Calculations on a (100) slab of InP (indium monophosphide) (P4_2/mnm, #136) (14.3 Å film) with DFT (PBEsol) yield an electron affinity of 4.2 eV. Experimentally, InP (F-43m) has an electron affinity of 4.3 eV ((100) face, cleaned and annealed surface, UV photoemission). Calculations on a sheet of 1T-hafnium(IV) sulfide (3 layers) with PBE0@PBE yield an electron affinity of 4.5 eV. Calculations on the (11-20) surface of Cd3HgS2Te2 (P3m1) (6.5 Å film) with AM05 yield an electron affinity of 3.7 eV. Calculations on Rb3OI (11-20) (P6_3/mmc, #194) (7.7 Å film) with DFT (r2SCAN) yield an electron affinity of 0.8 eV. Calculations on the (110) surface of KTlSe3 (Cmc21) (6.0 Å film) with DFT (r2SCAN) yield an electron affinity of 2.8 eV. Calculations on CdZn2SeTe2 (100) (I-4m2, #119) (6.4 Å film) with r²SCAN+D4 yield an electron affinity of 3.7 eV. With hybrid DFT (HSE06), we obtain for MgSnSb2 (110) (I-42d, #122) (9.2 Å film) an electron affinity of 4.3 eV. Calculations on a (110) film of Pb3SnSe4 (about 12 Å thick ({100} on the underlying cubic axes), with Ge for the outermost Sn) with HISS yield an electron affinity of 3.3 eV. Calculations on the (001) surface of Pb2CdS3 (Cmcm) (8.7 Å film) with hybrid DFT (HSE06) yield an electron affinity of 3.1 eV. Calculations on antifluorite dimagnesium germanide (110) (Fm-3m, #225) (9.0 Å film) with HISS yield an electron affinity of 3.2 eV. Calculations on CaTl2Br4 (001) (C2/m, #12) (15.8 Å film) with DFT (r2SCAN) yield an electron affinity of 2.5 eV. With HISS, we obtain for a neutral Pb-on-Br antisite (next to 3 Pb) in a sheet of CaPb2Br6 (27-atom cell) (remark: doubtful) an electron affinity of 4.5 eV.